Computed values

When ReMo₇Si₁₆ (110) (space group P4/mmm, tetragonal) is calculated with GGA-PBEsol, the surface energy is 2.30 J/m2.
When chalcopyrite MgSiAs₂ (116) (space group I-42d, tetragonal) is calculated with r²SCAN, the surface energy is 0.86 J/m2.
When the (0001) surface of T2-MgAl2C2 (space group P-3m1) is calculated with r²SCAN, the surface energy is 1.36 J/m2.
When AlScO₃ perovskite (112) is calculated with r²SCAN, the surface energy is 1.67 J/m2.
We ran r²SCAN on antiperovskite ZnFe₃N (100) and found that its surface energy is 1.60 J/m2.
We ran r²SCAN on ZrScCuS₄ (121) (space group Imma, orthorhombic) and found that its surface energy is 0.72 J/m2.
When BN (010) (space group Amm2, orthorhombic) is calculated with r²SCAN, the surface energy is 0.48 J/m2.
We ran r²SCAN on Fe₄Cu₃BiO₁₂ (100) (space group Im-3, cubic) and found that its surface energy is 1.15 J/m2.
When MoCrO₃ (11-20) (space group R3c, rhombohedral) is calculated with r2SCAN+U, the surface energy is 1.84 J/m2.
We ran r²SCAN on the (113) surface of Fe2Co4AlGe (space group P4/mmm) and found that its surface energy is 2.51 J/m2.
When BeNa₂SiO₄ (101) (space group I-4, tetragonal) is calculated with r²SCAN (remark: may be polar), the surface energy is 0.99 J/m2.
When Ni₃Ge₂ (02-21) (space group R-3m, rhombohedral) (no spin) is calculated with r²SCAN, the surface energy is 1.49 J/m2.
We ran r²SCAN on Mo₂Nb₂O₁₁ (11-1) (space group Cm, monoclinic) and found that its surface energy is 0.83 J/m2.
When Ga₄Mg₇ (0001) (space group P-6m2, hexagonal) is calculated with r²SCAN, the surface energy is 0.77 J/m2.
We ran r²SCAN on MoZrO₅ (100) (space group C2/c, monoclinic) and found that its surface energy is 0.49 J/m2.
We ran r2SCAN+rVV10 on HgCu₃S₈ (10-11) (space group R-3, rhombohedral) and found that its surface energy is 0.46 J/m2.
When RaSiF₆ (551) (space group F-43m, cubic) is calculated with r²SCAN, the surface energy is 0.33 J/m2.
We ran r²SCAN on the (311) surface of Heusler Co2FeIn (space group Fm-3m) and found that its surface energy is 1.68 J/m2.
When CuNiV₂Si₂ (021) (space group Pmn2₁, orthorhombic) is calculated with r²SCAN, the surface energy is 2.43 J/m2.
We ran r²SCAN on Tc₃La₄O₁₂ (10-17) (space group R-3, rhombohedral) and found that its surface energy is 1.26 J/m2.
When MnP-type NiSi (001) (space group Pnma, orthorhombic) (no spin) is calculated with r²SCAN, the surface energy is 1.91 J/m2.
We ran r²SCAN on Co₃CrSm₂Si₄ (001) (space group P-4m2, tetragonal) and found that its surface energy is 1.68 J/m2.
We ran r²SCAN on rock-salt VH (211) (space group Fm-3m, cubic) and found that its surface energy is 2.13 J/m2.
We ran r2SCAN+rVV10 on Cd₄Hg₃Te₆I₂ (110) (space group Cm, monoclinic) and found that its surface energy is 0.25 J/m2.